compound	system	theory	remark	result
amorphous Si<sub>3</sub>N<sub>4</sub> surface with 4.3 NH<sub>2</sub> nm⁻² and 4.3 NH nm⁻²	reaction [C4H11O3Si]* + Ru(tmm)(CO)3 → [C4H11O3Si]Ru(tmm)(CO)2* + CO (Ru(tmm)(CO)3 = tricarbonyl(trimethylenemethane)ruthenium) at a full inhibitor layer of butyltrihydroxysilane (bound by Si(nBu)(OH)3 + NH2* → SiC4H11O3* + NH3; 3.4 per nm²), less one molecule per cell,, cell footprint 1.16 nm², gas pressure set to 10 Pa	transition-state theory on ωB97M-V//r²SCAN+rVV10	not checked against measurements; its edge-sharing tetrahedra may be unusually reactive; one patch of a glass that a learned potential made; the reference layer relaxed to a lower form; the slab has a lower form; with estimated vibrations	Arrhenius activation energy referenced to the adsorbed state at 250 °C 1.77 eV; log k (base 10, k in s⁻¹) for the surface reaction from the adsorbed state at 250 °C -3.6; log k<sub>b</sub> (base 10, backward reaction, s⁻¹) at 250 °C 8.6; lg of the reactive collision probability at the surface at 250 °C -14.5
a-Al<sub>2</sub>O<sub>3</sub> (7.2 OH/nm²)	reaction [CH3S]* + Mo(CO)6 → [CH3S]Mo(CO)5* + CO at a full inhibitor layer of methanethiol (bound by MeSH + OH* → CH3S* + H2O; 4.5 per nm²), cell footprint 1.11 nm², gas pressure set to 10 Pa	transition-state theory on optB88-vdW//r²SCAN+rVV10	not checked against measurements; one patch of a glass that a learned potential made; the slab has a lower form; with estimated vibrations	Arrhenius activation energy referenced to the adsorbed state at 250 °C 1.22 eV; log k (base 10, k in s⁻¹) for the surface reaction from the adsorbed state at 250 °C 1.1; log k<sub>b</sub> (base 10, backward reaction, s⁻¹) at 250 °C 10.1; lg of the reactive collision probability at the surface at 250 °C -8.5
amorphous SiO2 with 4.1 OH per nm²	reaction O-H* + Hf(NMe2)4 → O-Hf(NMe2)3* + HNMe2 (Hf(NMe2)4 = tetrakis(dimethylamido)hafnium) at a full inhibitor layer of acetic acid (bound by AcOH + OH* → C2H3O2* + H2O; 3.4 per nm²), less one molecule per cell,, 1.45 nm² cell, gas at 10 Pa	transition-state theory on rev-vdW-DF2//r²SCAN+rVV10	not checked against measurements; from a constrained structure, not a true saddle; one patch of a glass that a learned potential made; the slab has a lower form; with estimated vibrations	Arrhenius activation energy referenced to the adsorbed state at 250 °C 0.04 eV; log k (base 10, k in s⁻¹) for the surface reaction from the adsorbed state at 250 °C 12.7; log k<sub>b</sub> (base 10, backward reaction, s⁻¹) at 250 °C -0.1; lg of the reactive collision probability at the surface at 250 °C -3.2
clean (110) facet of W	reaction MoCp2H2 → MoH(C5H5)2* + H* (MoCp2H2 = bis(cyclopentadienyl)dihydridomolybdenum), cell footprint 1.13 nm², gas pressure set to 10 Pa	transition-state theory on optB88-vdW//r²SCAN+rVV10	r2SCAN+rVV10 missed its lab check on sticking probabilities; the adsorbed molecule has a nearly broken bond	Arrhenius activation energy referenced to the adsorbed state at 250 °C 0.34 eV; log k (base 10, k in s⁻¹) for the surface reaction from the adsorbed state at 250 °C 10.4
amorphous HfO2 with 6.7 OH per nm²	reaction O-H* + Hf(OtBu)4 → O-Hf(OtBu)3* + tBuOH (Hf(OtBu)4 = tetrakis(tert-butoxo)hafnium) at a full inhibitor layer of (dimethylamino)trimethylsilane (bound by SiMe3(NMe2) + H* → SiC3H9* + C2H7N; 2.5 per nm²), less one molecule per cell,, 1.19 nm² cell, gas at 10 Pa	transition-state theory on HSE06-D3(BJ)//r²SCAN+rVV10	not checked against measurements; crowded by its periodic images; one patch of a glass that a learned potential made; with estimated vibrations	Arrhenius activation energy referenced to the adsorbed state at 250 °C 1.54 eV; log k (base 10, k in s⁻¹) for the surface reaction from the adsorbed state at 250 °C -4.9
clean (0001) facet of Ru	reaction SiMe2(tBu)(NMe2) → C8H20NSi* + H* (by C-H scission; SiMe2(tBu)(NMe2) = (tert-butyl)(dimethylamino)dimethylsilane), cell footprint 1.01 nm², gas pressure set to 10 Pa	transition-state theory on optB88-vdW//r²SCAN+rVV10	r2SCAN+rVV10 missed its lab check on sticking probabilities	Arrhenius activation energy referenced to the adsorbed state at 250 °C 0.36 eV; log k (base 10, k in s⁻¹) for the surface reaction from the adsorbed state at 250 °C 9.1; log k<sub>b</sub> (base 10, backward reaction, s⁻¹) at 250 °C 2.7; lg of the reactive collision probability at the surface at 250 °C -1.1
bare TiN(100)	reaction RuCp2 → C10H9Ru* + H* (by C-H scission, on the surface's metal atoms; RuCp2 = bis(cyclopentadienyl)ruthenium) at a full inhibitor layer of bis(dimethylamino)dimethylsilane (bound by SiMe2(NMe2)2 → SiC4H12N* + C2H6N*; 1.1 per nm²), 1.78 nm² cell, gas at 10 Pa	transition-state theory on rev-vdW-DF2//r²SCAN+rVV10	not checked against measurements; its electronic state is in doubt; with estimated vibrations	Arrhenius activation energy referenced to the adsorbed state at 250 °C 1.79 eV; log k (base 10, k in s⁻¹) for the surface reaction from the adsorbed state at 250 °C -4.4